Simulation summary

We ran PBE on the (110) face of Sc2PtZn [Fm-3m, No. 225] (9.3 Å thick) and found that its density of electronic states g(E) within roughly 0.2 eV on either side of the Fermi level is 0.765 states/eV per atom.
When TiWCu4 [F-43m, No. 216] is calculated with PBE, the density of electronic states g(E) within roughly 0.4 eV on either side of the Fermi level is 1.132 states/eV per atom, the spin polarization near E_F is -10.67 % and the largest atomic spin magnetic moment is 0.650 μB.
We ran LDA on Co at the Si position (Co_Si) in ordered Si0.5Ge0.5 [Pmma, No. 51] (biaxially strained by -1.2% in the (100) plane ({110} in cubic notation), substituted fraction 1/16) (remark: doubtful) and found that its total magnetization of the cell is 0.399 μB and its largest atomic spin magnetic moment is 0.170 μB.
When a (100) film of CoNiCu (about 12 Å thick ({0001} on the underlying hexagonal axes), with Ru for the outermost Co) is calculated with r2SCAN, the density of electronic states g(E) within roughly 0.2 eV on either side of the Fermi level is 0.737 states/eV per atom, the spin polarization near E_F is -46.55 % and the largest atomic spin magnetic moment is 1.942 μB.